DFT results

Task: estimate the PBEsol ΔSCF on r2SCAN+rVV10 geometries result for a Cl atom (in Cl3Mo; bonded to Mo, and to Si of the surface; one of 3 alike) of reacted MoCl5 (split into Cl3Mo (on Co and Si), Cl (on Co and Si) and Cl (on Si)) on bare CoSi2(111), ending in a Si-Co-Si trilayer (coverage 0.91 per nm²) (remark: not checked against measurements; other products may be lower).
Answer: ΔBE(Cl 2p3/2) vs. Cl bonded to H in HCl(g) (adsorbate-free surface work function Φ added) -3.58 eV

Q: What does PBEsol ΔSCF on r2SCAN+rVV10 geometries give for a Cl atom (in Cl2Si; bonded to Si, and to Rh of the surface) of reacted SiH2Cl2 (split into Cl2Si (on Rh) and 2 × H (on Rh)) on bare Rh(111) surface (surface concentration Γ = 1.01 nm⁻²) (remark: not checked against measurements; other products may be lower)?
A: The ΔBE(Cl 2p3/2) vs. Cl bonded to Si in SiH2Cl2(g) (adsorbate-free surface work function Φ added) is -2.35 eV.

Q: What does PBEsol ΔSCF on r2SCAN+rVV10 geometries give for a Cl atom (bonded to Mo, and to Zr of the surface; one of 2 alike) of intact adsorbed MoO2Cl2 on bare monoclinic ZrO2(-111) (coverage 0.75 per nm²) (remark: not checked against measurements; at best metastable, as a reacted form is lower)?
A: The ΔEB(Cl 2p3/2) relative to Mo-bonded Cl in MoO2Cl2 gas is -2.91 eV.

Q: What does PBEsol ΔSCF on r2SCAN+rVV10 geometries give for a Cl atom (in Cl2Si; bonded to Si; one of 2 alike) of the adsorbed product of the step N-SiCl3* + H → N-SiCl2* + HCl (earlier: SiCl4 binds at N-H and loses Cl as HCl) on NH2- and NH-covered beta-phase Si3N4(0001) (6.0 and 6.0 per nm², respectively) (surface concentration Γ = 0.67 nm⁻²) (remark: not checked against measurements; the product may have lower forms)?
A: The ΔEB(Cl 2p3/2) relative to Si-bonded Cl in SiCl4 gas is -2.78 eV.